HSE06 on r²SCAN geometries gives a Ga atom (bonded to 6 O at 1.92 to 2.09 Å) in a-InGaZnO4 (defect-free, melt-quenched sample 4) (remark: such values missed their lab check; a learned potential made the glass) a ⁷¹Ga quadrupole coupling constant (C_Q) of 14.0 MHz.
HSE06 on r²SCAN geometries gives a Ga atom (bonded to 4 O; 3.46 Å from the defect) at an O vacancy holding two H (charge 0; as two H on metals; the missing O was bonded to 3 Ga; nearest metals Ga at 1.7 Å, Ga at 1.9 Å, Ga at 2.1 Å, Ga at 2.9 Å and Ga at 3.2 Å) in amorphous Ga2O3 (remark: such values missed their lab check; a learned potential made the glass) a ⁷¹Ga quadrupole coupling constant (C_Q) of -17.9 MHz.
HSE06 on r²SCAN geometries gives a Ga atom (bonded to 4 O; 3.52 Å from the defect) at an O vacancy (charge +2; the missing O was bonded to 2 In and 2 Zn; nearest metals Zn at 2.2 Å, Zn at 2.4 Å, In at 2.5 Å, In at 2.7 Å and Ga at 2.9 Å) in a-InGaZnO (In:Ga:Zn = 2:1:1) (remark: such values missed their lab check; a learned potential made the glass; includes a lasting rearrangement of the glass) a ⁷¹Ga quadrupole coupling constant (C_Q) of 22.9 MHz.
HSE06 on r²SCAN geometries gives a Ga atom (bonded to 4 O; 3.43 Å from the defect) at an O vacancy (charge +2; the missing O was bonded to 2 Ga and 1 Zn; nearest metals Ga at 2.3 Å, Zn at 2.7 Å, Ga at 3.2 Å, Ga at 3.4 Å and Zn at 3.5 Å) in amorphous In-Ga-Zn oxide (In:Ga:Zn = 1:3:2) (remark: such values missed their lab check; a learned potential made the glass; the sign means little, as η is near 1) a ⁷¹Ga quadrupole coupling constant (C_Q) of 9.6 MHz.
HSE06 on r²SCAN geometries gives a Ga atom (bonded to 5 O at 1.85 to 2.01 Å) in a-InGaZnO (In:Ga:Zn = 1:1:2) (defect-free, melt-quenched sample 1) (remark: such values missed their lab check; a learned potential made the glass) a ⁷¹Ga quadrupole coupling constant (C_Q) of -12.4 MHz.
HSE06 on r²SCAN geometries gives a Ga atom (bonded to 6 O; 3.81 Å from the defect) at interstitial H (charge -1; as H on metal; nearest metals Ga at 1.7 Å, Zn at 1.8 Å, Zn at 2.7 Å, Ga at 3.0 Å and Ga at 3.1 Å) in a-InGaZnO (In:Ga:Zn = 2:2:1) (remark: such values missed their lab check; a learned potential made the glass; usually not the lowest form at this charge) a ⁷¹Ga quadrupole coupling constant (C_Q) of -5.8 MHz.
r2SCAN meta-GGA predicts that a Ga atom (bonded to 4 O; 2.84 Å from the defect) at an O vacancy (charge +2; the missing O was bonded to 1 In, 2 Ga and 1 Zn; nearest metals Ga at 2.4 Å, Zn at 2.5 Å, In at 2.5 Å, Ga at 2.8 Å and Ga at 3.6 Å) in amorphous In-Ga-Zn oxide (In:Ga:Zn = 1:2:1) (remark: such values missed their lab check; a learned potential made the glass) has a ⁷¹Ga quadrupole coupling constant (C_Q) of 16.9 MHz and an EFG tensor asymmetry of 0.37.
r2SCAN meta-GGA predicts that a Ga atom (bonded to 5 O at 1.83 to 2.25 Å) in a-InGaZnO (In:Ga:Zn = 3:1:2) (defect-free, melt-quenched sample 7) (remark: such values missed their lab check; a learned potential made the glass) has a ⁷¹Ga quadrupole coupling constant (C_Q) of -23.7 MHz and an EFG tensor asymmetry of 0.81.
r2SCAN meta-GGA predicts that a Ga atom (with a share of the trapped electrons; neighbours O at 1.95, 1.97, 1.99 and 2.17 Å; nearest metal Ga at 2.48 Å; 2.61 Å from the defect) at interstitial H (charge -1; as a hydroxyl; nearest metals Ga at 2.3 Å, Zn at 2.4 Å, Ga at 2.5 Å, Ga at 2.6 Å and Ga at 2.7 Å) in amorphous GaZnO_x (Ga/Zn = 5/1) (remark: such values missed their lab check; a learned potential made the glass; metals trap two of the electrons, and in HSE06 such forms are almost never as stable as charge +1; includes a lasting rearrangement of the glass) has a ⁷¹Ga quadrupole coupling constant (C_Q) of 32.2 MHz and an EFG tensor asymmetry of 0.77.
LAK on r²SCAN geometries predicts that a Ga atom (bonded to 5 O at 1.89 to 2.02 Å) in amorphous In-Ga oxide (In:Ga = 1:2) (defect-free, quenched sample 1) (remark: such values missed their lab check; a learned potential made the glass) has a ⁷¹Ga quadrupole coupling constant (C_Q) of 17.1 MHz.
r²SCAN with semicore states gives a Ga atom (bonded to 5 O at 1.88 to 2.16 Å) in amorphous InGaO_x (In/Ga = 1/1) (defect-free, melt-quenched sample 2) (remark: such values missed their lab check; a learned potential made the glass) a ⁷¹Ga quadrupole coupling constant (C_Q) of -10.3 MHz.
r2SCAN meta-GGA predicts that a Ga atom (bonded to 4 O; 3.71 Å from the defect) at interstitial H (charge +1; as a hydroxyl; nearest metals Ga at 2.4 Å, Ga at 2.5 Å, In at 2.7 Å, Ga at 2.8 Å and Ga at 3.0 Å) in amorphous InGaO_x (In/Ga = 1/5) (remark: such values missed their lab check; a learned potential made the glass) has a ⁷¹Ga quadrupole coupling constant (C_Q) of -13.0 MHz and an EFG tensor asymmetry of 0.63.